DFT results

Formula & Space group & Functional & Remark & ΔH$_{f}$ [eV per atom] \\
\hline
CaMoS$_{4}$ & I4$_{1}$/a, tetragonal & DFT (r2SCAN) & - & -1.05 \\
LiYbTe$_{2}$ & Fd-3m, cubic & PET-OMat-S (machine-learned potential) & - & -1.27 \\
ordered Ba$_{0.25}$Ca$_{0.75}$Se & Cmmm, orthorhombic & MACE-MPA-0 (machine-learned potential) & - & -1.99 \\
PbHgS$_{2}$ & I-42d, tetragonal & SCAN & doubtful: it includes the strain energy of another functional's geometry & -0.28 \\